Q: What does HSE06 ΔSCF on r2SCAN+rVV10 geometries give for an N atom (in C6H14NSi; bonded to 2 C and Si; accepting an H bond from O) of the adsorbed product of the step O-H* + SiMe3(NC4H8) → O-SiMe2(NC4H8)* + CH4 on amorphous SiO2 bearing 4.1 OH groups per square nanometer (0.69 nm⁻² coverage) (remark: its lab check passed, but had no case like this; one small patch, and a learned potential made the glass; the surface is metastable, as it has a lower form; the product may have lower forms)?
A: The N 1s XPS peak position on a binding-energy scale zeroed at the adsorbate-free surface's vacuum level and calibrated with one measured line is 404.26 eV.

Q: What does PBEsol ΔSCF on r2SCAN+rVV10 geometries give for an N atom (bonded to 3 H, and to Ti of the surface) of intact adsorbed NH3 on bare TiN(100) (coverage 0.86 per nm²) (remark: its lab check passed, but had no case like this)?
A: The nitrogen 1s electron binding energy below the Fermi level after calibration against a single experimental peak is 400.68 eV and the XPS chemical shift of N 1s from the substrate component is 3.25 eV.

Q: What does r2SCAN ΔSCF on r2SCAN+rVV10 geometries give for an N atom (in C2H6N; bonded to 2 C, and to 2 W of the surface) of reacted Ta(NMe2)5 (split into C8H24N4Ta (on W) and C2H6N (on W)) on W(110) (clean surface) (0.88 nm⁻² coverage) (remark: its lab check passed, but had no case like this; other products may be lower)?
A: The nitrogen 1s electron binding energy below the Fermi level after calibration against a single experimental peak is 398.94 eV.

Q: What does PBEsol ΔSCF on r2SCAN+rVV10 geometries give for an N atom (in C9H17HfN2O3; bonded to 2 C and Hf, and to Hf of the surface; one of 2 alike) of the adsorbed product of the step O-Hf(C5H5)(NMe2)2* + O3 → O-Hf(C5H5)(NMe2)(NMeCH2-OOOH)* (earlier: HfCp(NMe2)3 binds at O-H and loses NMe2 as HNMe2) on hydroxylated monoclinic HfO2 (-111) facet with 2.3 terminal OH and 2.3 μ-OH groups per nm² (0.76 nm⁻² coverage) (remark: its lab check passed, but had no case like this; the product may have lower forms)?
A: The N 1s XPS peak position on a binding-energy scale zeroed at the adsorbate-free surface's vacuum level and calibrated with one measured line is 403.33 eV.